Compound  Space group  Case  Theory  Computed widest band gap in the vicinity of the Fermi level [eV]  Computed E<sub>gap</sub> (HOMO-LUMO) [eV]
N<sub>2</sub>ScY  P2/m  neutral yttrium antisite on the scandium site (YSc) (site 2 of 2), 24-atom simulation cell  HSE06  0.953  0.953
CsHNaP  P3m1  -  PBEsol+D3(BJ)  1.104  1.104